Q: What does r2SCAN ΔSCF on r2SCAN+rVV10 geometries give for a Si atom (bonded to 2 C and 2 N) of intact adsorbed SiMe2(NMe2)2 on clean α-Al₂O₃(0001) (0.73 nm⁻² coverage) (remark: not checked against measurements; at best metastable, as a reacted form is lower)?
A: The core-level Si 2p3/2 binding-energy shift (relative to Si bonded to 2 N and 2 C in gaseous SiMe2(NMe2)2) is 1.52 eV, the initial-state part of the Si 2p3/2 shift (relative to Si bonded to 2 N and 2 C in gaseous SiMe2(NMe2)2) is 2.46 eV and the final-state (screening) part of the Si 2p3/2 shift (relative to Si bonded to 2 N and 2 C in gaseous SiMe2(NMe2)2) is -0.94 eV.